DFT results

gas-phase dissociation Ni(OH)(iPr-amd)⁺ → Ni(OH) + iPr-amd⁺ (rearranged), iPr-amd: N,N'-diisopropylacetamidinato by ωB97M-V//ωB97X-D3(BJ) (remark: not checked against measurements; a ground state's spin is unsure) -> dissociation energy (T = 0 K) 1.94 eV
GaN, layered hexagonal, buckling suppressed by constraint, In dopant on 16.7% of cation sites, film constrained in plane to the (0001) net of the wurtzite phase, equibiaxial strain +2%, alloy modeled by one Ga40In8N48 SQS by r2SCAN (remark: not checked against measurements) -> lattice parameter a 3.309 Å, cell length c 5.000 Å
4H-SiC(0001), with one OH on each top Si atom, reaction O-H* + TiCl4 → O-TiCl3* + HCl (first ligand exchange), slab area 0.98 nm² per cell by transition-state theory on HSE06-D3(BJ)//r2SCAN+rVV10 with a ωB97M-V cluster correction (remark: r2SCAN+rVV10 missed its lab check on barriers; a higher saddle may lie on the way; on the hexagonally stacked one of this polytype's two terraces) -> base-10 logarithm of the forward reaction rate (s⁻¹ per vacant site) for the gaseous reactant at 1 Torr and 100 °C -4.0, base-10 logarithm of the forward reaction rate (s⁻¹ per vacant site) for the gaseous reactant at 1 Torr and 200 °C -3.2, base-10 logarithm of the forward reaction rate (s⁻¹ per vacant site) for the gaseous reactant at 1 Torr and 300 °C -2.7, base-10 logarithm of the forward reaction rate (s⁻¹ per vacant site) for the gaseous reactant at 1 Torr and 400 °C -2.3, log10(k/s⁻¹) from the adsorbed state at 100 °C 1.1, log10(k/s⁻¹) from the adsorbed state at 200 °C 3.1
cubic yttrium(III) oxide, silicon dopant on an yttrium site complexed with interstitial hydrogen (Si_Y–H_i), charge +1, spin 1/2, on the Y site with 6 O at a mean 2.28 Å, about C1 symmetry, nucleus: O with 1 H at 1.00 Å and 3 Y at 2.26 to 2.37 Å, 3.1 Å from the atom with the most spin by DD-PBE0 on HSE06 geometries (remark: this charge is never the stable one) -> a_iso(¹⁷O) -65.9 MHz, uniaxial hyperfine constant b of the oxygen-17 nucleus (A∥ = a + 2b) -15.6 MHz, ¹⁷O nuclear quadrupole coupling e²Qq/h -6.75 MHz, Voronoi spin population of the atom 0.089 electrons
fluorinated α-Al2O3(0001) with 15.3×10¹⁴ F/cm², ligand transfer F* + Al(CH3)3 → CH3* + AlF(CH3)2, which hands CH3 to a top Al atom (originally bonded to 3 O and 3 F; already with 1 CH3 in place of as many F), 1.37 nm^2 surface supercell by r2SCAN+rVV10 (remark: not checked against measurements; a surface atom is also pulled from its site; other bonds change too) -> energy of reaction from the isolated reactants to the adsorbed products, without desorption 0.28 eV
diamond cubic elemental silicon, substitutional gold complexed with interstitial chromium (Au_Si–Cr_i), charge -1, spin 2, about Cs symmetry, nucleus: Si with 4 Si at 2.32 to 2.42 Å and 1 Cr at 2.51 Å, 2.51 Å from the atom with the most spin by r2SCAN on HSE06 geometries (remark: sensitive to the k-mesh) -> Voronoi spin population of the atom 0.087 electrons
ordered Hf0.5Zr0.5O2 (space group Pc), nitrogen dopant on an oxygen site complexed with a scandium dopant on a hafnium site (N_O–Sc_Hf), polar orthorhombic phase, Hf and Zr in alternate (001) planes, charge +3, spin 1/2, on the O site with 2 Hf and 1 Zr at a mean 2.11 Å, about C1 symmetry, nucleus: O with 1 N at 1.34 Å, 1 Sc at 2.14 Å, 1 Zr at 2.37 Å and 1 Hf at 2.85 Å, 1.34 Å from the atom with the most spin by PBEsol on HSE06 geometries -> a_iso(¹⁷O) -8.55 MHz, uniaxial hyperfine constant b of the oxygen-17 nucleus (A∥ = a + 2b) -33.7 MHz, ¹⁷O nuclear quadrupole coupling e²Qq/h -11.2 MHz, Voronoi spin population of the atom 0.195 electrons
bare Pt(111) surface, C atom (bonded to O and 2 C, and to Pt of the surface; C-O 1.34 Å, C-C 1.43 to 1.53 Å, C-surface Pt 2.24 Å) of intact adsorbed hexafluoroacetylacetone (enol), adsorbed at an areal density of 0.94/nm² by r2SCAN on r2SCAN+rVV10 geometries -> C Bader charge (ground state) 0.64 e, Bader charge on core-ionised C, counting the hole's positive charge -0.44 e, core-hole-induced increase in the adsorbate's Bader electron count (overestimates CT) 0.90
SiO2(101) (α-cristobalite, 4.9 single silanols/nm²), band of the torsion of OH bonded to Si (one mode per cell) at the reacting site before the step Hf-O-H* + GaMe3 → Hf-O-GaMe2* + CH4 (earlier: HfCl4 binds at O-H and loses Cl as HCl, then H2O replaces the grafted group's Cl with OH, releasing HCl (three times)), supercell cross-section 1.6 nm² by rev-vdW-DF2 (remark: not checked against measurements) -> IR intensity per cell with the field normal to the surface 25 km/mol
dinickel silicide (space group Pnma), vacancy-assisted cobalt migration, Ni-site species + V_Ni pair, cell setting with b < a < c by PBEsol on r2SCAN geometries (remark: not checked against measurements) -> binding energy of the solute–vacancy pair (positive values mean binding) 0.01 eV
a shorted capacitor of polar (Pca21) ZrO2 (001) between Mo(110) electrodes, 8 cation planes thick, bcc Mo strained to fit the film, abrupt single-domain model, polarization counted from cubic fluorite, with 1/2 H added for each outermost cation at its top interface, polarized away from the top interface, at the interface that the polarization points away from by r2SCAN+rVV10 (remark: not checked against measurements) -> Zr(film)–Mo(electrode) contacts per unit interface area 27.5 per nm², closest Zr(film)···Mo(electrode) contact 2.98 Å, avg. contact length, film Zr to electrode Mo 3.46 Å
monoclinic hafnium dioxide (space group P2_1/c), carbon dopant on an oxygen site complexed with a tin dopant on a hafnium site (C_O–Sn_Hf), 3-coordinate O site, mean O–Hf bond length 2.08 Å, spin-only moments 1 μB (charge +3) and 0 μB (charge +2) by r2SCAN (remark: it has rearranged away from the named sites; one charge is never the lowest (negative U); such values missed their lab check) -> emission linewidth at 0 K for electron capture by the +3 charge state 0.58 eV